optB88-vdW//rev-vdW-DF2 predicts that pyrite-type silicon diphosphide (remark: not checked against measurements) has a harmonic free energy of formation at 200 °C (from solid Si and black phosphorus) of -0.092 eV/atom, a harmonic free energy of formation at 300 °C (from solid Si and black phosphorus) of -0.090 eV/atom and a harmonic free energy of formation at 400 °C (from solid Si and black phosphorus) of -0.087 eV/atom.
DD-r²SCAN predicts that v_O–H_i in wurtzite zinc monoxide (total magnetic moment 0 μB for q = +3 and 1 μB for q = +2, metastable configuration at q = +3) (remark: one charge is never the lowest (negative U); the pair isn't bound at some charges; one vibration describes it poorly; such values missed their lab check) has a Huang Rhys factor (charge +3, from the geometry of charge +2) of 83, an effective phonon energy (charge +3, along the +3/+2 configuration coordinate) of 13 meV and an effective phonon energy (charge +2, along the +3/+2 configuration coordinate) of 16 meV.
PBEsol gives the polar Pca2₁ phase of HfO2 with 3.12 cat.% Ba and compensating vacancies on 1.56% of O sites (cell and ions relaxed to zero stress, single Hf31BaO63 SQS cell) (remark: not checked against measurements) a Hill bulk modulus of 204 GPa and a Hill shear modulus of 105 GPa.
RPBE//rev-vdW-DF2 predicts that the reaction C2H4* → 2 CH2* on Si-terminated C49-TiSi2(021) (axes a < c < b) has an activation barrier from the adsorbed reactant of 0.96 eV and an energy of the transition state relative to the gas-phase reactant of 0.45 eV.
binary-encounter-Bethe (BEB) theory on Hartree-Fock orbitals with an ωB97M-V threshold gives gaseous MoF4(OH) (name: tetrafluoro(hydroxo)molybdenum) (remark: not checked against measurements; Hartree-Fock's electronic state may differ from DFT's) a peak total electron-impact ionization cross section of 8.62 Å² and an electron energy at the peak of the ionization cross section of 120 eV.
HSE06//r²SCAN+rVV10 predicts that the removal of one surface atom as HfBr4(g) on hydroxyl-terminated monoclinic-phase HfO2(-111) carrying 2.3 singly coordinated and 2.3 bridging OH groups per nm², after 4.6 OH groups per nm² were each replaced by one Br (1.31 nm^2 surface supercell) (remark: not checked against measurements; an upper bound) has a removal energy (at the easiest site found, with any ligands taken from the surface) of 6.25 eV.
r²SCAN-D4/SMD//B3LYP-D4 gives the acidic hydrolysis of the SiC or SiCO cluster model SiF3-CH2SiH3 at its Si–C bond by H3O⁺ in the aqueous phase (3 additional explicit H₂O, etchant at 1 mol L⁻¹, associative reaction path) (remark: this method missed its lab check; probably too high, as the hydronium must stay beside the bond) a Gibbs energy of the reactant complex relative to the separated reactants (25 °C) of 36.8 kJ/mol, a Gibbs energy of the intermediate relative to the separated reactants (adduct, 25 °C) of 65.1 kJ/mol, a Gibbs energy of the second transition state relative to the separated reactants (Si-O forms, Si-C breaks and 3 H transfers, 25 °C) of 165.6 kJ/mol and a Gibbs energy of the product complex relative to the separated reactants (25 °C) of -30.6 kJ/mol.
r2SCAN gives an O atom (bonded to 3 Ga at 1.88 to 1.89 Å) in amorphous indium gallium oxide with an atomic In:Ga ratio of 1:2 (non-defective cell, melt-quench realization 1) (remark: such values missed their lab check; a learned potential made the glass) a quadrupole coupling C_Q of ¹⁷O of 6.38 MHz and a field-gradient asymmetry η of 0.27.
HSE06 + Boltzmann transport with a constant mean free path predicts that half-Heusler NiZnSb (geometry optimized at the r²SCAN level) (remark: the same calculation in r2SCAN missed its lab check) has an apparent carrier density from the size of the mean Hall coefficient at 295 K of 3.32 ×10²² cm⁻³ and a Hall mobility at 295 K per nm of mean free path of 1.90 cm²/(V s).
HSE06 gives N_O–H_i in sinoite (disilicon dinitride oxide) (charge +1, spin 1/2, about Cs symmetry, nucleus: N with 3 Si at 1.70 to 1.74 Å, 2.7 Å from the atom with the most spin, mean of 2 alike) a net p spin on the atom (in its PAW sphere) of 0.089 electrons.
rev-vdW-DF2//r²SCAN+rVV10 predicts that the reaction SiH2Cl* + H* → SiH2* + HCl(g) (elimination from an adsorbed fragment; the group's Cl leaves with the other site's H) at two neighbouring atoms of a step's edge (Si-SiH2Cl and Si-H) on otherwise H-terminated Si(001)-(2×1) with nonrebonded SB steps (periodic surface cell, 4.73 nm²) (remark: not checked against measurements; the path's product lies well above the lowest) has a reaction energy (to the separated products) of 3.01 eV, a reaction energy (to the adsorbed products, before desorption) of 2.60 eV and a desorption energy of the gaseous product of 0.41 eV.
HSE06 gives a-In-Ga-Zn-O (In:Ga:Zn = 1:4:1) containing an O_i defect (at a site where it rests at charge 0 as a peroxide ion, with O bonded to Zn at 1.96 Å, Ga at 2.08 Å, and O bonded to Ga at 1.88 Å, Zn at 2.08 Å) (remark: a learned potential made the glass; not checked against measurements, and a related check on crystals missed; a single hole may be bound too weakly; one site in one model) an effective correlation energy U of -0.53 eV.
scalar-relativistic PBE0 gives a neutral Co atom interacting with a neutral Pt atom in vacuum (ΔE = E_pair − ΣE_atom, lowest electronic state identified) (remark: not checked against measurements) an interaction energy (0.35 Å apart) of 7501.7 eV, an interaction energy (0.4 Å apart) of 5074.5 eV, an interaction energy (0.45 Å apart) of 3556.3 eV, an interaction energy (0.5 Å apart) of 2559.2 eV, an interaction energy (0.6 Å apart) of 1368.1 eV and an interaction energy (0.7 Å apart) of 742.3 eV.
rev-vdW-DF2 gives the decomposition of chemisorbed or physisorbed AlHI to surface-bound AlH and I on Al/Rh-terminated RhAl(110) (remark: this method puts whole depositions too far uphill; a bond is so stretched that an adsorbate may be little more than its pieces) a reaction energy (each species adsorbed separately) of -0.10 eV.
rev-vdW-DF2//r²SCAN+rVV10 gives the reaction aniline → NHPh* + H* (by N-H scission) on a-InGaZnO4 with a surface OH coverage of 6.9 per nm² (simulation cell cross-section 1.16 nm²) (remark: r2SCAN+rVV10 missed its lab check on barriers; one patch of a glass that a learned potential made; the slab has a lower form) an activation barrier (from the adsorbed state) of 0.45 eV and a transition-state energy (relative to the separated reactants) of -0.54 eV.
PBE0-D3(BJ) predicts that the gas-phase reaction Nb(OEt)5 → NbH(OEt)4 + MeCHO (remark: not checked against measurements; the saddle lies below the separated products) has an activation enthalpy at 298 K (one step) of 170.3 kJ/mol and an activation entropy at 298 K and 1 bar (one step) of -6 J/(mol K).
r²SCAN + T-matrix and Boltzmann transport predicts that Y on Ga's site in zinc-blende GaAs [F-43m] (neutral, 1e20 defects/cm³) (remark: this method missed its lab check) has a mean phonon-defect scattering rate from the force-constant change alone (0.5 THz) of 0.16 ns⁻¹, a mean phonon-defect scattering rate from the force-constant change alone (1 THz) of 4.4 ns⁻¹, a mean phonon-defect scattering rate from the force-constant change alone (1.5 THz) of 160 ns⁻¹, a mean phonon-defect scattering rate from the force-constant change alone (2 THz) of 110 ns⁻¹, a mean phonon-defect scattering rate from the force-constant change alone (3 THz) of 47 ns⁻¹ and a mean phonon-defect scattering rate from the force-constant change alone (4 THz) of 4.0 ns⁻¹.
HSE06 on r²SCAN geometries predicts that a single Mo interstitial in H-free a-SiOC containing 9% C (defect charge +1, ensemble average over cells) (remark: not checked against measurements; the glass is a bond-switching model; a lower path may be missing) has a barrier to migrate 10 Å from its lowest site of 2.26 eV.
HISS + transition-state theory with a kT/h prefactor predicts that a regular Si-O bond near the interface of SiO2 on Si0.75Ge0.25(001) strained to Si (0.6 Å into the Si0.75Ge0.25 from interface 1, total charge 0, reaction: Si-O + H2 → Si-H + H-O) (remark: one path at one site in one model; the reactants have a lower arrangement; not checked against measurements) has a log10 of the zero-point-corrected forward rate per second (at 125 °C) of -17.9 and a log10 of the zero-point-corrected forward rate per second (at 400 °C) of -5.1.
r²SCAN ΔSCF on r²SCAN+rVV10 geometries predicts that a surface W atom (bonded to 10 W, and to O and C of the adsorbate; level with the adsorbate-free surface's top heavy atom) beside reacted CoCp(CO)2 (split into C6H5CoO (on W) and CO (on W)) on pristine W(110) (at a coverage of 0.88/nm²) (remark: its lab check passed, but had no case like this; other products may be lower) has a core-level W 4f7/2 binding energy (from the Fermi level, calibrated to one measured line) of 31.48 eV, a core-level W 4f7/2 binding-energy shift (relative to the substrate's own line) of 0.09 eV, an initial-state part of the W 4f7/2 shift (relative to the substrate's own line) of 0.21 eV and a final-state (screening) part of the W 4f7/2 shift (relative to the substrate's own line) of -0.12 eV.
PBEsol ΔSCF on r²SCAN+rVV10 geometries gives a Hf atom (bonded to 4 O, and to Ru of the surface) of intact adsorbed Hf(OMe)4 on pristine Ru(0001) (at a coverage of 0.99/nm²) (remark: not checked against measurements; less sure for a transition metal in a compound) a core-level Hf 4f7/2 binding-energy shift (relative to Hf bonded to 4 O in gaseous Hf(OMe)4, after adding the adsorbate-free surface's work function) of -1.03 eV.
transition-state theory on r²SCAN on r²SCAN+rVV10 geometries predicts that one Xe atom in amorphous SiO2 with one OH group to six Si (modelled as Si36O75H6) (remark: not checked against measurements; the glass is a bond-switching model; uncertain by an order of magnitude or more; a real film may be far more permeable) has a log10 of the permeability in mol/(m s Pa) (dilute gas, 25 °C, median over 5 cells) of -51.9, a log10 of the permeability in mol/(m s Pa) (dilute gas, 200 °C, median over 5 cells) of -37.9 and a log10 of the permeability in mol/(m s Pa) (dilute gas, 400 °C, median over 5 cells) of -30.8.
LDA predicts that polar orthorhombic (Pca21) HfO2 with Ta on 6.25% of the cation sites and N on 3.12% of the anion sites (stress-free, one quasi-random Hf30Ta2O62N2 cell, single domain, axis 1 the long one and 3 along the polarization as counted from fluorite) (remark: not checked against measurements) has an elastic constant C11 of 432 GPa, an elastic constant C22 of 423 GPa, an elastic constant C33 of 414 GPa, an elastic constant C23 of 144 GPa, an elastic constant C13 of 136 GPa and an elastic constant C12 of 171 GPa.
scalar-relativistic r²SCAN predicts that a neutral P atom interacting with a neutral Pd atom in vacuum (lowest electronic state identified) has a highest occupied orbital energy (2 Å apart) of -5.13 eV.
PBEsol ΔSCF on r²SCAN+rVV10 geometries gives a C atom (in C4H10AlO; bonded to 3 H and C; 2.8 Å above the adsorbate-free surface's top heavy atom) of reacted AlMe2(OiPr) (split into C4H10AlO (on Mo) and CH3 (on Mo)) on pristine Mo(110) (at a coverage of 0.89/nm²) (remark: not checked against measurements; other products may be lower) a core-level C 1s binding-energy shift (relative to C bonded to 3 H and C in gaseous AlMe2(OiPr), after adding the adsorbate-free surface's work function) of -0.85 eV.
PBEsol predicts that the polar Pca2₁ phase of Hf0.5Zr0.5O2 with 6.25 cat.% Ga and compensating vacancies on 1.56% of O sites ((001)-oriented film at -1% epitaxial strain, biaxial, one Hf15Zr15Ga2O63 special quasirandom structure, uniform switching in which polar layers become spacers and vice versa) (remark: not checked against measurements) has a switching barrier of 44.6 meV per formula unit, an energy of the reversed state relative to the start, with the dopants left in place of 24.4 meV per formula unit and a spontaneous polarization (half the charge switched along c) of 49.2 μC/cm².
DLPNO-CCSD(T)/CBS//B3LYP-D4 plus ωB97M-V/SMD solvation predicts that the aqueous reaction HCl + [In(OH)3(NH2)]⁻ → NH3 + [InCl(OH)3]⁻ (undissociated molecules at 1 mol/L in pure water, no explicit solvent) (remark: checked against only a few measurements) has a Gibbs energy of reaction at 25 °C of -142.6 kJ/mol.
PBE0-D3(BJ) predicts that the gas-phase reaction Ru(EtCp)(dmpd) + H2O → Ru(dmpd)(OH) + EtCpH (dmpd: 2,4-dimethylpentadienyl) has a magnitude of the transition state's imaginary frequency of 1072 cm-1, a O-H distance in the transition state (breaking bond) of 1.307 Å, a Ru-C distance in the transition state (breaking bond) of 2.969 Å, a C-H distance in the transition state (forming bond) of 1.296 Å and a Ru-O distance in the transition state (forming bond) of 2.059 Å.
optB88-vdW//rev-vdW-DF2 predicts that the reaction Ni(CH2CHCH2)(Cp)* + H* → Ni(CH2CHCH2)* + CpH* on Ni/Si-terminated NiSi(111) (remark: the same calculation in rev-vdW-DF2 missed its lab check; the path may rise further; the barrier may be far too high, as the path may not begin at the reactant's lowest pose; only an estimate, as no saddle converged) has an activation barrier from the separately adsorbed reactants of 1.73 eV.
r²SCAN+rVV10 predicts that Y adsorbed on free-standing monolayer 1T-SnS2 (remark: depends on the cell's size; not checked against measurements) has a binding energy of the free neutral atom to the sheet (positive if bound) of 6.05 eV.
r2SCAN gives a Ga atom (bonded to 4 O; 2.53 Å from the defect) at an O vacancy (charge +2; the missing O was bonded to 1 Ga and 2 Zn; nearest metals Zn at 2.1 Å, Ga at 2.5 Å, Zn at 2.5 Å, Ga at 2.6 Å and Ga at 3.7 Å) in amorphous Ga-Zn oxide (Ga:Zn = 1:2) (remark: such values missed their lab check; a learned potential made the glass; the sign means little, as η is near 1) a quadrupole coupling C_Q of ⁷¹Ga of 20.4 MHz and a field-gradient asymmetry η of 1.
ωB97X-D3(BJ) gives the pre-reactive complex in the gas-phase reaction of MoOF4 with Si(OH)2(OSiH3)2 to form MoO(OSi(OH)(OSiH3)2)F3 and HF (singlet; second reactant: a molecular model of a geminal silanol; surface modeled: silica) a H-F distance (bond that the reaction forms) of 2.71 Å and a H-F Mayer bond order (bond that the reaction forms) of 0.00.